First-principles data

We ran derived from AMSET without the carriers' screening of phonons (r²SCAN's bands fitted to HSE06's, with spin-orbit coupling), and from the phonons' Boltzmann equation (r²SCAN) on Hf₂N₂S (space group Immm) and found that its peak figure of merit with holes at 600 K for the lattice scaled from 300 K is 0.0449.
When ZnIn2SnP4 (space group I-42m) is calculated with Boltzmann equation in r²SCAN+rVV10, the share of the lattice thermal conductivity that is tunnelling between modes at 300 K by the Boltzmann equation in r2SCAN is 0.18 %, the ratio of the best direction's lattice thermal conductivity to the worst's at 300 K by the Boltzmann equation in r2SCAN is 1.00, the lattice thermal conductivity in its worst direction at 300 K by the Boltzmann equation in r2SCAN is 39.71 W/(m K), the mean width of the phonons, as a share of their frequency, at 300 K by the Boltzmann equation in r2SCAN is 0.33 % and the mean lattice thermal conductivity in r2SCAN with dispersion forces at 300 K is 39.7 W/(m K).
We ran DFT (r2SCAN) on Sc4RuAl3 (space group P4/mmm) and found that its density is 4.06 g/cm³, its energy above competing phases is 2 meV/atom, its cohesive energy is 4.71 eV/atom and its states at Fermi level is 0.33 per eV per atom.
We ran r²SCAN+U on K₂Ni₃F₈ (space group C2/m) and found that its density is 3.50 g/cm³ and its energy above competing phases is 59 meV/atom.